Relaxed structures from a DFT study of these cases:
- an O vacancy with 2 N in place of 2 O beside it near the interface of amorphous Al2O3 on amorphous InGaZnO4
- an O vacancy near the interface of amorphous Al2O3 on amorphous InGaZnO4

They can include metastable forms and reference structures, such as a clean host or a free molecule. Learned potentials proposed many of the starting structures, and made any amorphous part.

A periodic cell (Al52Ga20In20N2O155Zn20, charge +6), relaxed in r2SCAN:
269
Lattice="11 0 0 0 11 0 0 0 25.6374" pbc="T T T"
Ga 8.315 3.703 0.314
O 7.549 9.481 0.319
O 0.266 9.934 0.256
O 5.536 7.151 0.384
In 2.591 3.96 0.49
Zn 3.588 0.542 0.7
Zn 6.971 0.273 0.781
Ga 5.7 5.327 1.018
O 8.921 5.324 1.038
In 3.535 7.499 1.144
In 9.407 9.124 1.084
O 5.95 3.306 1.185
In 10.909 6.156 1.157
O 1.385 7.731 1.184
O 3.856 5.357 1.427
O 9.144 2.658 1.632
O 3.176 2.229 1.674
Zn 0.036 2.938 1.663
O 3.287 9.9 1.719
O 0.462 1.003 1.764
Zn 1.418 9.684 1.854
O 0.905 4.555 2.216
O 5.769 0.354 2.443
O 8.691 10.709 2.42
Ga 5.71 2.199 2.562
O 9.592 7.569 2.56
O 6.384 5.724 2.801
Zn 8.399 5.865 2.864
Ga 10.268 0.425 3.005
O 4.298 7.776 3.122
Ga 2.84 2.119 3.446
Zn 8.806 2.997 3.477
O 0.264 9.802 3.457
In 4.226 9.98 3.562
O 7.097 2.236 3.815
Zn 4.907 4.852 3.807
O 0.988 6.825 3.847
O 4.568 2.843 3.9
Ga 1.298 4.983 3.983
Ga 10.635 8.067 4.007
In 7.291 0.013 4.117
O 9.341 4.668 4.219
Zn 2.825 7.247 4.28
In 6.013 7.438 4.331
O 2.919 0.557 4.44
O 10.055 1.573 4.434
O 1.647 3.116 4.366
O 3.18 5.326 4.581
O 5.926 9.512 4.629
Zn 1.454 10.264 4.921
O 7.904 7.056 5.037
O 2.886 8.982 5.125
Ga 5.83 2.62 5.408
O 8.675 10.11 5.428
O 6.157 4.456 5.478
Zn 0.109 3 5.585
O 10.655 8.304 5.839
O 0.829 4.933 5.944
In 8.265 5.137 5.895
O 6.672 1.091 5.962
O 5.053 6.992 6.206
In 2.803 4.116 6.3
In 9.676 0.623 6.355
Zn 2.879 1.004 6.497
O 4.253 2.491 6.574
Zn 0.281 6.606 6.642
In 8.601 8.353 6.605
O 0.71 10.88 6.612
In 3.824 8.457 6.91
O 9.797 2.652 7.027
O 1.63 2.496 7.086
Zn 5.694 5.492 7.279
O 9.408 6.423 7.323
O 4.117 10.602 7.327
O 1.722 7.771 7.552
Ga 0.709 9.346 7.615
In 6.317 10.957 7.617
O 7.435 4.527 7.769
O 7.003 8.981 7.875
O 3.991 4.601 8.041
O 8.4 0.538 8.082
In 8.081 2.652 8.445
Ga 4.413 2.711 8.483
O 10.069 9.227 8.539
In 0.345 2.977 8.63
O 6.074 1.929 8.671
Zn 8.661 5.561 8.914
O 4.042 8.474 9.06
O 1.851 9.92 9.18
Ga 3.76 10.456 9.186
O 3.293 1.389 9.407
O 5.829 6.182 9.367
O 9.62 3.908 9.503
Zn 2.2 7.865 9.515
In 6.139 8.227 9.595
Ga 4.333 5.253 9.79
O 10.729 1.371 9.905
O 1.836 3.841 9.938
O 5.522 10.493 9.944
In 9.208 10.943 9.88
O 8.404 7.163 10.037
Ga 10.001 8.071 9.986
Zn 1.34 0.389 10.196
O 0.514 7.106 10.247
O 4.569 3.513 10.396
Zn 6.051 1.383 10.6
O 8.002 1.542 10.619
O 3.147 6.322 10.796
Ga 2.966 2.629 10.945
In 1.103 5.395 11.157
O 9.856 9.474 11.263
In 9.472 2.819 11.399
Zn 7.9 6.413 11.701
O 5.682 8.342 11.736
O 1.909 1.278 11.767
O 7.997 4.36 11.758
Ga 3.968 7.634 11.866
O 3.083 9.283 11.898
O 4.839 1.182 12.128
O 0.172 3.752 12.078
Zn 5.037 10.25 12.189
O 3.085 3.501 12.828
Al 6.751 4.503 12.913
O 6.25 6.135 12.911
O 9.889 1.312 13.006
Ga 9.752 8.882 13.019
O 8.324 7.738 13.095
Ga 0.746 1.122 13.163
Al 1.365 3.788 13.378
O 0.464 8.085 13.434
Ga 2.033 9.168 13.384
O 1.204 5.503 13.52
O 3.64 7.051 13.543
Ga 4.486 2.216 13.562
Zn 4.115 5.152 13.607
Ga 6.508 8.001 13.612
O 5.544 3.684 13.749
O 6.077 9.879 13.899
O 1.305 10.686 14.113
N 8.392 4.293 14.192
O 1.083 2.45 14.373
N 9.431 4.058 14.446
Al 0.602 6.729 14.629
O 9.576 9.827 14.563
In 9.341 0.842 14.969
O 3.002 9.101 15.021
O 5.006 1.426 15.209
Al 3.502 7.425 15.364
O 6.013 7.418 15.386
Al 5.992 10.874 15.382
O 4.039 5.662 15.552
O 10.233 7.061 15.715
O 1.895 6.707 15.78
O 3.04 3.393 15.869
Al 1.983 10.337 15.86
O 7.614 0.355 16.022
Al 10.011 8.855 15.965
Al 1.382 2.47 16.167
O 10.515 1.887 16.33
Al 2.377 5.025 16.287
O 2.238 0.956 16.402
O 0.671 4.202 16.439
Al 5.538 5.906 16.372
Al 4.564 2.726 16.494
O 0.498 9.576 16.535
O 8.45 8.382 16.646
O 5.536 9.722 16.662
O 5.761 4.13 16.786
Al 9.946 3.478 16.91
O 8.879 4.907 16.853
Al 6.716 8.359 16.891
Al 8.958 6.654 16.987
O 8.091 2.633 17.219
O 4.12 7.517 17.336
O 6.92 6.353 17.403
Al 7.356 4.157 17.602
O 2.786 10.008 17.636
Al 7.845 0.984 17.752
Al 4.328 9.253 17.888
O 4.305 1.899 17.997
O 2.669 5.173 18.019
O 1.505 2.504 18.173
Al 2.645 0.987 18.26
Al 1.087 9.46 18.279
O 6.464 0.405 18.644
O 9.362 0.619 18.646
Al 2.98 6.807 18.576
O 1.542 7.776 18.64
O 10.194 3.335 18.67
Al 1.285 4.236 18.736
O 6.738 8.457 18.694
O 10.392 8.952 18.824
O 0.951 0.159 18.895
Al 10.892 1.681 18.871
O 0.118 5.57 18.929
O 9.028 6.708 18.868
Al 7.226 6.779 19.171
O 7.606 4.63 19.306
Al 10.894 7.295 19.343
Al 9.487 4.853 19.407
Al 5.137 1.386 19.551
O 4.585 9.379 19.623
Al 9.516 10.185 19.716
Al 6.362 9.872 19.883
O 3.381 0.754 19.96
O 3.645 6.643 20.186
O 6.037 2.744 20.444
O 1.932 4.183 20.442
O 6.107 6.275 20.399
O 8.018 10.043 20.512
O 0.453 1.857 20.578
Al 0.987 0.128 20.815
Al 6.222 4.51 20.83
O 1.958 9.619 20.765
O 5.707 0.31 20.958
Al 3.704 10.217 21.022
O 9.763 4.742 21.099
O 0.099 7.334 21.077
Al 3.003 5.378 21.222
O 10.403 10.42 21.175
Al 5.025 7.453 21.274
O 6.277 8.719 21.514
Al 1.325 2.951 21.582
O 4.451 4.466 21.719
Al 6.679 1.627 21.805
Al 1.648 8.124 21.84
Al 0.104 5.731 21.998
O 3.614 8.461 22.033
Al 7.657 9.604 22.191
O 8.294 2.351 22.266
O 7.198 4.821 22.343
O 1.899 6.28 22.259
Al 8.86 4.162 22.53
O 1.076 0.348 22.597
O 2.701 2.395 22.567
O 0.503 3.989 22.708
O 3.915 10.925 22.785
Al 4.182 3.237 22.951
Al 10.618 10.212 22.952
O 7.168 0.134 23.086
O 5.104 6.721 23.057
O 9.098 9.045 23.059
O 5.618 2.219 23.158
O 9.819 5.9 23.249
O 0.767 8.799 23.317
Al 2.518 0.794 23.368
Al 6.527 5.829 23.648
Al 5.432 0.001 23.741
Al 4.152 8.128 23.683
Al 9.275 7.439 23.848
Al 8.65 1.6 23.863
O 10.033 0.53 24.217
O 9.337 3.502 24.247
O 7.546 7.193 24.198
O 5.419 9.258 24.252
Al 0.102 3.952 24.394
O 4.104 3.487 24.696
O 2.855 8.08 24.824
O 2.176 0.52 25.026
O 6.59 4.648 25.005
Al 5.757 2.687 25.059
Al 1.049 8.399 25.062
O 7.524 1.984 25.216
O 1.019 5.18 25.246
Al 6.561 8.292 25.197
O 5.25 0.854 25.319
O 10.259 7.68 25.304
O 0.66 2.607 25.386
Al 0.468 0.771 25.524

A periodic cell (Al52Ga20In20N2O155Zn20, charge +4), relaxed in r2SCAN:
269
Lattice="11 0 0 0 11 0 0 0 25.6374" pbc="T T T"
O 0.249 9.927 0.246
Ga 8.306 3.7 0.295
O 7.543 9.484 0.306
O 5.536 7.168 0.39
In 2.56 3.951 0.475
Zn 6.916 0.26 0.745
Zn 3.557 0.548 0.674
Ga 5.674 5.33 1.012
O 8.897 5.323 1.025
In 10.895 6.142 1.123
In 3.521 7.503 1.132
In 9.398 9.114 1.077
O 5.916 3.3 1.185
O 1.367 7.725 1.154
O 3.825 5.369 1.362
O 9.115 2.661 1.629
O 3.13 2.22 1.66
Zn 0.011 2.917 1.655
O 3.286 9.9 1.699
O 0.429 0.987 1.753
Zn 1.418 9.677 1.835
O 0.894 4.537 2.183
O 5.78 0.344 2.427
O 8.715 10.665 2.45
O 9.598 7.539 2.534
Ga 5.747 2.185 2.568
O 6.372 5.696 2.798
Zn 8.395 5.832 2.866
Ga 10.288 0.385 3.039
O 4.303 7.766 3.1
Ga 2.844 2.092 3.442
O 0.292 9.769 3.448
Zn 8.824 2.962 3.494
In 4.227 9.965 3.551
O 7.114 2.202 3.833
O 1.034 6.801 3.783
O 4.58 2.799 3.896
Zn 4.96 4.806 3.87
Ga 1.313 4.959 3.953
Ga 10.662 8.016 3.97
In 7.315 10.986 4.134
O 9.335 4.649 4.216
O 1.635 3.096 4.336
Zn 2.863 7.209 4.293
In 6.022 7.418 4.322
O 2.905 0.524 4.425
O 10.066 1.545 4.456
O 3.199 5.282 4.556
O 5.944 9.485 4.584
Zn 1.458 10.191 4.947
O 7.903 7.023 5.047
O 2.919 8.948 5.123
Ga 5.82 2.564 5.437
O 6.176 4.397 5.5
O 8.703 10.115 5.463
Zn 0.115 2.985 5.592
O 10.662 8.253 5.782
O 0.838 4.937 5.911
In 8.295 5.11 5.924
O 6.641 1.023 5.967
O 5.028 6.944 6.171
In 2.8 4.102 6.296
In 9.692 0.618 6.424
Zn 2.85 0.971 6.515
O 4.225 2.458 6.564
In 8.639 8.338 6.613
O 0.738 10.853 6.625
Zn 0.302 6.604 6.654
In 3.86 8.443 6.925
O 9.77 2.674 7.027
O 1.6 2.498 7.068
Zn 5.709 5.485 7.295
O 9.434 6.403 7.337
O 4.11 10.579 7.327
O 1.742 7.766 7.548
Ga 0.746 9.355 7.691
In 6.341 10.938 7.676
O 7.454 4.539 7.794
O 6.98 8.926 7.829
O 3.994 4.579 8.017
O 8.411 0.527 8.147
Ga 4.393 2.686 8.481
In 8.092 2.666 8.508
O 10.071 9.188 8.506
In 0.344 3.021 8.64
O 6.072 1.942 8.651
Zn 8.673 5.579 8.952
O 4.069 8.463 9.077
O 1.869 9.886 9.211
Ga 3.784 10.437 9.197
O 5.801 6.166 9.335
O 3.281 1.362 9.386
O 9.636 3.938 9.547
Zn 2.212 7.823 9.516
In 6.193 8.199 9.607
O 10.774 1.361 9.8
Ga 4.315 5.224 9.777
O 1.861 3.882 9.905
O 5.575 10.501 9.896
In 9.211 0.026 10.002
Ga 9.993 8.084 9.993
O 8.38 7.181 10.073
Zn 1.367 0.409 10.169
O 0.499 7.089 10.241
O 4.543 3.48 10.372
Zn 6.038 1.428 10.604
O 7.991 1.672 10.606
O 3.143 6.321 10.767
Ga 2.929 2.654 10.96
In 1.095 5.396 11.198
O 9.889 9.489 11.256
In 9.473 2.897 11.502
O 5.71 8.32 11.736
O 1.967 1.248 11.754
Zn 7.968 6.444 11.802
Ga 3.989 7.634 11.82
O 8.143 4.477 11.919
O 3.115 9.28 11.881
O 0.299 3.661 12.047
O 4.882 1.153 12.136
Zn 5.058 10.234 12.236
O 9.94 1.173 12.785
O 3.081 3.477 12.853
Ga 0.757 1.107 13.12
O 6.368 6.141 13.087
O 8.348 7.861 13.117
Ga 9.773 9.004 13.051
Al 7.032 4.527 13.247
Al 1.373 3.781 13.442
O 0.464 8.123 13.447
Ga 2.046 9.172 13.358
Ga 4.531 2.238 13.539
O 1.115 5.501 13.522
O 3.643 6.999 13.472
O 5.59 3.698 13.643
Zn 4.298 5.166 13.574
Ga 6.537 8.008 13.668
O 6.079 9.886 13.929
O 1.399 10.711 14.089
O 0.965 2.425 14.399
N 8.275 4.143 14.574
Al 0.569 6.749 14.642
O 9.619 9.967 14.586
In 9.288 1.048 14.911
N 9.006 3.337 15.043
O 3.051 9.083 14.979
O 5.043 1.472 15.201
Al 3.527 7.401 15.26
O 5.917 7.495 15.431
Al 5.997 10.903 15.409
O 4.053 5.664 15.53
O 1.915 6.722 15.742
O 10.221 7.119 15.742
O 3.05 3.396 15.828
Al 2.043 10.332 15.829
Al 10.008 8.941 15.965
O 7.601 0.348 16.063
Al 1.408 2.446 16.187
Al 2.382 5.03 16.256
O 2.325 0.947 16.378
O 0.689 4.213 16.357
Al 4.581 2.766 16.486
Al 5.461 6.002 16.487
O 0.556 9.567 16.493
O 10.632 1.803 16.596
O 8.44 8.45 16.634
O 5.51 9.757 16.691
Al 9.971 3.505 16.801
O 5.736 4.201 16.842
Al 6.713 8.419 16.892
Al 8.937 6.712 16.999
O 8.953 4.96 17.133
O 8.037 2.645 17.354
O 6.953 6.414 17.388
O 4.191 7.435 17.411
Al 7.343 4.19 17.639
O 2.828 9.972 17.615
Al 7.825 0.972 17.759
Al 4.349 9.206 17.922
O 4.355 1.918 17.984
O 2.636 5.162 17.999
O 1.611 2.527 18.139
Al 2.691 1.005 18.233
Al 1.115 9.468 18.226
Al 10.895 1.662 18.637
O 10.316 3.392 18.613
Al 2.953 6.777 18.581
O 1.56 7.803 18.649
O 6.457 0.383 18.68
O 9.335 0.604 18.65
Al 1.213 4.223 18.708
O 6.706 8.487 18.698
O 0.988 0.161 18.832
O 10.41 8.99 18.778
O 0.128 5.641 18.894
O 9.017 6.806 18.907
Al 7.225 6.809 19.18
O 7.553 4.704 19.338
Al 9.487 4.9 19.277
Al 10.884 7.339 19.325
Al 5.156 1.4 19.541
O 4.574 9.349 19.673
Al 9.5 10.184 19.692
O 3.42 0.751 19.933
Al 6.352 9.889 19.9
O 3.603 6.642 20.2
O 6.03 2.774 20.437
O 1.874 4.206 20.432
O 6.075 6.328 20.401
O 0.435 1.858 20.457
O 8.017 10.002 20.514
Al 0.942 0.157 20.75
Al 6.226 4.552 20.799
O 1.935 9.656 20.772
O 5.729 0.338 20.985
O 9.731 4.78 21.008
Al 3.664 10.23 21.012
O 0.09 7.372 21.063
Al 2.965 5.37 21.221
O 10.387 10.412 21.152
Al 4.984 7.494 21.252
Al 1.259 2.933 21.52
O 6.245 8.75 21.556
O 4.43 4.477 21.712
Al 6.677 1.673 21.783
Al 1.628 8.137 21.826
Al 0.071 5.735 21.924
O 3.572 8.468 22.038
O 8.291 2.366 22.249
Al 7.648 9.616 22.196
O 7.19 4.831 22.328
O 1.853 6.271 22.258
O 2.658 2.422 22.534
Al 8.875 4.184 22.476
O 1.027 0.41 22.55
O 0.402 3.949 22.657
O 3.88 10.946 22.765
Al 4.155 3.236 22.924
Al 10.608 10.23 22.922
O 7.189 0.156 23.106
O 5.596 2.214 23.144
O 5.084 6.738 23.058
O 9.091 9.051 23.055
O 9.792 5.908 23.189
Al 2.475 0.818 23.334
O 0.764 8.834 23.306
Al 6.506 5.832 23.629
Al 5.415 0.033 23.698
Al 4.14 8.146 23.675
Al 8.605 1.58 23.84
Al 9.259 7.437 23.82
O 10.008 0.53 24.206
O 9.303 3.52 24.239
O 7.532 7.193 24.186
O 5.404 9.284 24.244
Al 0.072 3.928 24.361
O 4.067 3.465 24.676
O 2.844 8.094 24.815
O 2.143 0.516 24.994
O 6.543 4.65 24.993
Al 1.034 8.404 25.042
Al 5.729 2.698 25.053
O 7.497 1.991 25.206
O 0.99 5.161 25.206
Al 6.546 8.301 25.178
O 5.221 0.859 25.297
O 10.246 7.672 25.275
O 0.627 2.595 25.37
Al 0.437 0.763 25.511

A periodic cell (Al52Ga20In20N2O155Zn20, charge +5, net moment 1 μB), relaxed in r2SCAN:
269
Lattice="11 0 0 0 11 0 0 0 25.6374" pbc="T T T"
Ga 8.311 3.705 0.3
O 7.545 9.487 0.309
O 0.254 9.933 0.253
O 5.537 7.166 0.389
In 2.573 3.957 0.479
Zn 3.565 0.548 0.678
Zn 6.933 0.269 0.754
Ga 5.683 5.332 1.014
O 8.904 5.327 1.033
In 10.899 6.15 1.134
In 3.524 7.503 1.134
In 9.399 9.119 1.079
O 5.928 3.305 1.185
O 1.373 7.73 1.166
O 3.836 5.367 1.387
O 9.126 2.663 1.63
O 3.146 2.224 1.665
Zn 0.021 2.928 1.657
O 3.283 9.905 1.707
O 0.443 0.996 1.758
Zn 1.415 9.68 1.844
O 0.896 4.547 2.198
O 5.775 0.349 2.433
O 8.705 10.684 2.438
O 9.593 7.554 2.547
Ga 5.73 2.192 2.565
O 6.373 5.709 2.803
Zn 8.395 5.848 2.867
Ga 10.279 0.403 3.024
O 4.295 7.772 3.108
Ga 2.84 2.103 3.443
Zn 8.812 2.978 3.485
O 0.279 9.784 3.455
In 4.224 9.972 3.554
O 7.104 2.216 3.828
Zn 4.936 4.823 3.847
O 1.009 6.811 3.816
O 4.572 2.816 3.899
Ga 1.304 4.969 3.966
Ga 10.647 8.041 3.989
In 7.301 10.996 4.122
O 9.332 4.656 4.222
Zn 2.843 7.225 4.286
In 6.013 7.425 4.323
O 2.909 0.539 4.434
O 10.06 1.558 4.446
O 1.64 3.104 4.352
O 3.188 5.3 4.569
O 5.933 9.494 4.601
Zn 1.456 10.224 4.938
O 7.898 7.033 5.043
O 2.901 8.961 5.126
Ga 5.82 2.583 5.426
O 8.687 10.11 5.446
O 6.163 4.418 5.494
Zn 0.11 2.99 5.591
O 10.653 8.273 5.812
O 0.829 4.931 5.927
In 8.276 5.119 5.915
O 6.647 1.046 5.965
O 5.038 6.964 6.186
In 2.796 4.103 6.298
In 9.678 0.62 6.387
Zn 2.86 0.982 6.511
O 4.234 2.467 6.573
Zn 0.284 6.6 6.649
In 8.614 8.341 6.606
O 0.718 10.86 6.622
In 3.839 8.443 6.92
O 9.778 2.661 7.031
O 1.606 2.493 7.081
Zn 5.697 5.483 7.288
O 9.414 6.411 7.338
O 4.109 10.583 7.328
O 1.726 7.76 7.551
Ga 0.725 9.345 7.657
In 6.324 10.943 7.654
O 7.442 4.529 7.786
O 6.991 8.946 7.851
O 3.987 4.586 8.025
O 8.401 0.531 8.112
Ga 4.396 2.692 8.487
In 8.084 2.657 8.491
O 10.068 9.21 8.534
In 0.333 3.002 8.64
O 6.071 1.935 8.667
Zn 8.658 5.57 8.944
O 4.056 8.461 9.072
O 1.858 9.89 9.193
Ga 3.773 10.435 9.194
O 5.808 6.166 9.346
O 3.28 1.363 9.395
O 9.617 3.919 9.537
Zn 2.202 7.83 9.515
In 6.171 8.202 9.603
Ga 4.317 5.231 9.78
O 10.753 1.367 9.861
O 1.839 3.865 9.918
O 5.559 10.49 9.904
In 9.217 10.979 9.927
Ga 9.995 8.075 9.999
O 8.387 7.175 10.068
Zn 1.358 0.4 10.162
O 0.498 7.086 10.25
O 4.536 3.487 10.377
Zn 6.046 1.396 10.605
O 8.003 1.601 10.613
O 3.139 6.317 10.774
Ga 2.929 2.643 10.954
In 1.09 5.385 11.193
O 9.878 9.492 11.259
In 9.464 2.855 11.479
O 5.702 8.322 11.736
O 1.948 1.243 11.751
Zn 7.963 6.428 11.78
Ga 3.983 7.629 11.831
O 8.11 4.44 11.882
O 3.108 9.278 11.884
O 4.87 1.152 12.134
O 0.249 3.673 12.064
Zn 5.055 10.231 12.227
O 3.059 3.468 12.847
O 9.923 1.21 12.91
O 6.357 6.145 13.047
Ga 9.774 8.972 13.043
Ga 0.764 1.106 13.128
O 8.353 7.829 13.111
Al 6.954 4.521 13.159
Al 1.351 3.777 13.436
O 0.468 8.112 13.437
Ga 2.048 9.168 13.365
Ga 4.512 2.226 13.541
O 1.134 5.501 13.51
O 3.64 7.008 13.489
Zn 4.216 5.151 13.583
O 5.546 3.706 13.653
Ga 6.539 8.005 13.654
O 6.097 9.886 13.917
O 1.378 10.701 14.097
O 0.977 2.421 14.401
N 8.233 4.036 14.475
Al 0.578 6.743 14.631
O 9.618 9.916 14.589
In 9.383 0.964 14.976
N 8.98 3.296 14.958
O 3.049 9.088 14.986
O 5.048 1.465 15.199
Al 3.524 7.406 15.288
O 5.948 7.477 15.419
Al 6.02 10.904 15.394
O 4.048 5.663 15.536
O 1.909 6.72 15.744
O 10.231 7.104 15.733
O 3.048 3.398 15.831
Al 2.042 10.332 15.839
O 7.635 0.383 16.033
Al 10.023 8.909 15.974
Al 1.413 2.454 16.184
O 0.672 4.207 16.339
Al 2.374 5.03 16.259
O 2.316 0.952 16.379
Al 4.581 2.761 16.483
Al 5.476 5.986 16.463
O 0.551 9.574 16.505
O 10.612 1.803 16.556
O 8.45 8.434 16.639
O 5.537 9.758 16.677
Al 9.957 3.502 16.814
O 5.751 4.186 16.819
Al 6.721 8.402 16.891
O 8.921 4.954 17.009
Al 8.95 6.702 16.998
O 8.07 2.654 17.317
O 6.941 6.404 17.399
O 4.179 7.458 17.381
Al 7.352 4.193 17.626
O 2.828 9.981 17.614
Al 7.838 0.987 17.758
Al 4.358 9.224 17.906
O 4.347 1.923 17.984
O 2.635 5.168 17.998
O 1.588 2.531 18.135
Al 2.688 1.007 18.237
Al 1.118 9.47 18.242
O 9.345 0.61 18.647
O 10.291 3.39 18.611
Al 2.965 6.786 18.577
O 1.561 7.798 18.643
O 6.464 0.398 18.661
Al 10.898 1.671 18.683
Al 1.232 4.229 18.727
O 6.719 8.487 18.696
O 0.987 0.168 18.838
O 10.411 8.983 18.786
O 0.126 5.627 18.899
O 9.025 6.778 18.892
Al 7.23 6.81 19.179
O 7.584 4.685 19.326
Al 9.494 4.889 19.326
Al 10.894 7.332 19.33
Al 5.156 1.404 19.541
O 4.582 9.366 19.653
Al 9.507 10.187 19.697
O 3.414 0.76 19.935
Al 6.359 9.891 19.895
O 3.622 6.641 20.192
O 6.04 2.771 20.436
O 1.892 4.203 20.438
O 6.091 6.315 20.398
O 0.443 1.868 20.472
O 8.021 10.018 20.512
Al 0.957 0.159 20.76
Al 6.231 4.543 20.81
O 1.945 9.653 20.763
O 5.729 0.337 20.971
O 9.75 4.769 21.039
Al 3.678 10.232 21.01
O 0.098 7.365 21.066
Al 2.98 5.376 21.223
O 10.397 10.419 21.153
Al 5.001 7.483 21.259
Al 1.277 2.937 21.538
O 6.257 8.746 21.541
O 4.442 4.478 21.713
Al 6.682 1.664 21.789
Al 1.638 8.14 21.829
Al 0.088 5.738 21.951
O 3.586 8.47 22.032
Al 7.653 9.616 22.194
O 8.296 2.367 22.256
O 7.197 4.834 22.333
O 1.872 6.28 22.259
O 2.675 2.419 22.54
Al 8.875 4.183 22.497
O 1.042 0.409 22.553
O 0.437 3.962 22.675
O 3.893 10.944 22.766
Al 4.166 3.241 22.931
Al 10.615 10.233 22.926
O 7.185 0.154 23.098
O 5.605 2.219 23.147
O 5.092 6.738 23.056
O 9.098 9.054 23.053
O 9.802 5.911 23.206
Al 2.49 0.815 23.339
O 0.771 8.836 23.308
Al 6.515 5.835 23.636
Al 5.421 0.028 23.71
Al 4.143 8.145 23.675
Al 8.62 1.587 23.847
Al 9.265 7.444 23.828
O 10.02 0.535 24.207
O 9.317 3.519 24.244
O 7.537 7.199 24.19
O 5.408 9.28 24.244
Al 0.085 3.935 24.373
O 4.081 3.476 24.681
O 2.847 8.093 24.817
O 2.153 0.516 24.997
O 6.56 4.653 24.997
Al 1.039 8.409 25.048
Al 5.739 2.698 25.055
O 7.507 1.992 25.209
O 1.001 5.169 25.221
Al 6.55 8.303 25.184
O 5.23 0.861 25.303
O 10.253 7.678 25.283
O 0.643 2.6 25.378
Al 0.448 0.768 25.515
